| Compound | Symmetry | System | Functional | Remark | Result |
|---|---|---|---|---|---|
| AgAlSiO4 | I-4 | B substituting for Si, 1 in 5 | TM | - | total spin magnetic moment of the cell 1 μ_B; max. atomic spin moment ms 0.134 μ_B |
| MgLaZn | P-62m | (10-10) surface, 19.1 Å film | DFT-HSE06 | - | D(E) averaged from about 0.2 eV below to about 0.2 eV above EF 0.741 states/eV per atom |
| Sn4IrPd3La2 | P-4m2 | neutral Sn monovacancy (site 1 of 3), 30-atom cell | DFT-PBEsol | doubtful: the cell's symmetry or starting geometry may have kept it from a lower structure | mean outward displacement of first-shell atoms from the defect site -0.768 Å; maximum host-atom displacement Δr_max 0.784 Å |
| Sb4STe5 | C2/m | - | PET-MAD-S 1.6+D3(BJ) (machine-learned potential) | without LO-TO splitting | ω_max(Γ) 185 1/cm |